DFT results

monoclinic barium pyroborate (P2_1/c, no. 14)
functional: DFT (r2SCAN)
linear pressure coefficient of Eg: 80.2 meV/GPa
calculated V(dE_g/dV): -4.90 eV
calculated hydrostatic deformation potential of the lowest direct gap (dE/d ln V): -4.91 eV
bulk modulus B: 61.1 GPa

SeICl (P1)
functional: r²SCAN+rVV10
Bader partial charge averaged over Se sites: 0.26 e
Bader partial charge averaged over I sites: 0.17 e
Bader partial charge averaged over Cl sites: -0.43 e

K3PuSe4 (P2/c)
functional: r²SCAN+rVV10
occupied Se 4p band center relative to the valence band maximum: -1.37 eV

orthorhombic CNiTi2 (Cmcm, no. 63)
functional: DFT (r2SCAN)
average imaginary part of the interband relative permittivity (800–2500 nm): 19

monoclinic K3Sb2 (C2/c, no. 15)
functional: r²SCAN+rVV10
average QTAIM atomic volume of K: 24.5 Å³
average QTAIM atomic volume of Sb: 58.7 Å³

monoclinic CaCuDyTe3 (P2_1/m, no. 11)
functional: r²SCAN+rVV10 shifted to the HSE06 gap
remark: 4f levels left out
calculated onset–gap separation (E_onset − E_gap): 0.89 eV
absorption threshold for vertical transitions at α = 10 μm⁻¹: 2.67 eV
direct optical absorption coefficient α at λ = 589 nm: 1.8 per μm
theoretical maximum power conversion efficiency of a 0.5 μm thick solar cell from direct absorption: 14.8 %

PbSe (Cmcm)
functional: r²SCAN+rVV10
ΔE_hull: 35 meV atom⁻¹
crystal binding energy relative to isolated atoms: 3.54 eV/atom
ρ: 8.36 g/cc
formation enthalpy with spin-orbit coupling: -0.537 eV/atom
observed: PbSe (Fm-3m): cohesive energy 523 kJ/mol (heats of formation), density 8.3 g/cm³, formation enthalpy -102.93 kJ/mol

tetragonal Mn2PrSi2 (I4/mmm, no. 139)
functional: DFT (r2SCAN)
colour parameter L*: 76
CIE 1976 a* coordinate: -5
b*: 3
CIELAB chroma C*: 6

tetragonal lanthanum chromate(V) (I4_1/amd, no. 141)
functional: hybrid DFT (HSE06)
calculated band gap: 2.24 eV

tetragonal InNb3Ti4 (P4/mmm, no. 123)
functional: DFT (r2SCAN)
average QTAIM atomic volume of Ti: 12.7 Å³
average QTAIM atomic volume of Nb: 22.5 Å³
average QTAIM atomic volume of In: 24.6 Å³

orthorhombic lead fluoroberyllate (Pnma, no. 62)
functional: r²SCAN shifted to the HSE06 gap with spin–orbit coupling
long-wavelength limit of the optical refractive index n∞: 1.63
high-frequency relative permittivity: 2.67
589 nm refractive index: 1.65
optical birefringence (λ → ∞): 0.015
Δn at 589 nm: 0.017
νd: 44
observed: PbBeF4 (phase not stated): refractive index 1.62 (at 589 nm, greatest principal value)

monoclinic Ba5Bi2P (C2/c, no. 15)
functional: r²SCAN+rVV10
total spin magnetic moment with spin-orbit coupling: 0.97 μB per formula unit